Calculated properties

Task: estimate the MACE-MPA-0 (machine-learned potential) result for Ga4SeSTe4 (P1).
Answer: formation energy per atom -0.44 eV per atom